First-principles data

Compound & Symmetry & Functional & Remark & S (undoped, 300 K) [μV K⁻¹] & S (undoped, 600 K) [μV K⁻¹] & S (undoped, 900 K) [μV K⁻¹] \\
\hline
Sr$_{6}$Si$_{2}$NF & Fm$\bar{3}$m & r2SCAN + spin-orbit coupling & The undoped crystal's own electrons and holes change the coefficient by 10 μV/K or more up to 10¹⁹ per cm³ at 600 K and up to 10¹⁹ at 900 K, and the second set's often at heavier doping and lower temperature too. Those values hang on the gap, and on giving electrons and holes the same relaxation time. r2SCAN usually makes a gap too narrow. HSE06 gives these bands a gap of 0.38 eV & 3 & 54 & 58 \\